crystal & symmetry & case & theory & magnetic moment on the Hf atom [μB] & Ω$_{rel}$ [Å3] & closest Hf-Zr contact [Å] \\
\hline
hexagonal Zr & P6$_3$/mmc, no. 194 & substitutional hafnium impurity & DFT (r2SCAN) & 0 & -1.2 & 3.17 \\